Computed values

Q: What does HSE06 give for silver erbium sulfide (AgErS<sub>2</sub>) [#166] (remark: doubtful)?
A: The calculated VBM–CBM gap is 3.02 eV.

Q: What does r²SCAN-L give for the La-Au-Ga compound LaAuGa<sub>6</sub> [#123] (+2% (100) biaxial strain)?
A: The density of states within about 0.2 eV of the Fermi energy is 0.271 states/eV per atom, the strain energy per atom is 3.524 meV atom⁻¹ and the mean in-plane stress (negative in compression) is 1.776 GPa.

Q: What does DD-RSH-CAM give for MgCdSSe [#160] (-0.75% (0001) biaxial strain)?
A: The calculated smallest valence-to-conduction band gap at the same k-point is 2.801 eV.

Q: What does PBEsol give for SC16 GaAs [#205] (+0.75% (111) biaxial strain)?
A: The strain energy per atom is 0.970 meV atom⁻¹ and the mean in-plane stress (negative in compression) is 1.018 GPa.

Task: estimate the MS-PBEl result for Hf2GaC [R-3m].
Answer: density of states within about 0.2 eV of the Fermi energy 0.259 states/eV per atom and average band velocity magnitude at E<sub>F</sub> 6.386 10⁵ m/s

Task: estimate the PET-OMat-S (machine-learned potential) result for calcium tin sulfide (CaSnS<sub>2</sub>) [#123].
Answer: minimum optical phonon frequency ω<sub>min</sub> at the Γ point (imaginary modes negative) -62.00 cm⁻¹

Task: estimate the PBEsol result for yttrium gallium arsenide (Y<sub>4</sub>GaAs<sub>5</sub>) [#44].
Answer: polycrystalline shear modulus in the Voigt-Reuss-Hill approximation 4.52 GPa, VRH-averaged elastic modulus E 13.08 GPa, Poisson's ratio (Voigt–Reuss–Hill average) 0.449, v<sub>L</sub> (polycrystal) 3.345 km/s and transverse wave speed c<sub>T</sub> in a polycrystalline solid 1.018 km/s

Task: estimate the r2SCAN result for Ge2SSeTe2 [C2].
Answer: m<sub>e</sub>* 0.24 m₀

Task: estimate the PBEsol result for magnesium cadmium zinc selenide (MgCdZn<sub>4</sub>Se<sub>6</sub>) [#25].
Answer: minimum optical phonon frequency ω<sub>min</sub> at the Γ point (imaginary modes negative) 35.17 cm⁻¹

Task: estimate the r2SCAN result for yttrium cobalt boride (YCo<sub>2</sub>B<sub>2</sub>) [#139].
Answer: density of states within about 0.2 eV of the Fermi energy 0.311 states/eV per atom, ħω_p (directional average) 4.336 eV, intraband plasma frequency ω<sub>p</sub> (E ∥ ab) 3.911 eV, c-axis Drude plasma frequency 5.080 eV, mean ρ<sub>0</sub> × λ over crystal directions 14.37 10⁻¹⁶ Ω m² and resistivity–mean free path product in the basal plane 18.30 10⁻¹⁶ Ω m²

Q: What does rVV10 give for rhodium oxide (RhO<sub>2</sub>) [#166]?
A: The density of states within about 0.4 eV of the Fermi energy is 0.864 states/eV per atom and the maximum phonon frequency at Γ (simulation cell) is 504.9 cm⁻¹.

Task: estimate the r2SCAN result for SrAs3 [C2/m].
Answer: mean distance between the strontium site and the 10 closest atoms 3.363 Å

Q: What does HSE06 give for potassium thallium sulfide (KTlS<sub>2</sub>) [#187] (in the RbTlS<sub>2</sub> lattice)?
A: The calculated smallest valence-to-conduction band gap at the same k-point is 2.415 eV.

Q: What does PBEsol give for Pt3Cu [I4/mmm] (remark: doubtful)?
A: The average band velocity magnitude at E<sub>F</sub> is 2.635 10⁵ m/s.

Q: What does HSE06 give for W<sub>2</sub>Nb<sub>2</sub>Ge<sub>3</sub>Si<sub>5</sub> [#99]?
A: The volume is 14.5 Å³ per atom.

Q: What does SCAN give for WPd3 [I4/mmm]?
A: The density of states within about 0.2 eV of the Fermi energy is 0.587 states/eV per atom and the average band velocity magnitude at E<sub>F</sub> is 4.357 10⁵ m/s.